Calculated properties

DFT (r2SCAN) predicts that rhombohedral Ag<sub>2</sub>MgBa (space group R3m) has an interband part of Im ε(ω) at a photon energy of 3 eV of 4.4 and an interband part of Im ε(ω) at a photon energy of 5 eV of 3.9.

DFT (r2SCAN) predicts that perovskite-type Rh<sub>3</sub>CeB has an interband part of Im ε(ω) at a photon energy of 0.5 eV of 29, an interband part of Im ε(ω) at a photon energy of 0.75 eV of 28, an interband part of Im ε(ω) at a photon energy of 1 eV of 18, an interband part of Im ε(ω) at a photon energy of 1.25 eV of 18, an interband part of Im ε(ω) at a photon energy of 1.5 eV of 21 and an interband part of Im ε(ω) at a photon energy of 2 eV of 32.

DFT (r2SCAN) predicts that Pd15Cu4In (space group P4/mmm) has an interband part of Im ε(ω) at a photon energy of 3 eV of 9.4 and an interband part of Im ε(ω) at a photon energy of 5 eV of 6.1.

DFT (r2SCAN) gives MgTiAg2 (space group Fm-3m) an interband part of Im ε(ω) at a photon energy of 0.5 eV of 49, an interband part of Im ε(ω) at a photon energy of 0.75 eV of 43, an interband part of Im ε(ω) at a photon energy of 1 eV of 33, an interband part of Im ε(ω) at a photon energy of 1.25 eV of 22, an interband part of Im ε(ω) at a photon energy of 1.5 eV of 22 and an interband part of Im ε(ω) at a photon energy of 2 eV of 18.